Simulation summary

According to DD-PBE0 on HSE06 geometries, In on Ge's site next to a vacancy of Ge in diamond-cubic Ge in Fd-3m (at the measured lattice, charge -2, spin 1/2, about C2h symmetry, nucleus: Ge with 4 Ge at 2.44 to 2.45 Å, 4.13 Å from the atom with the most spin, mean of 4 alike, the higher in isotropic coupling's size of 2 such) (remark: probably depends on the cell's size; sensitive to the k-mesh; the isotropic part lacks core polarization) has a ⁷³Ge isotropic HF parameter a of -2.64 MHz and an anisotropic ⁷³Ge hyperfine coupling constant b (A∥ = a + 2b) of -0.90 MHz.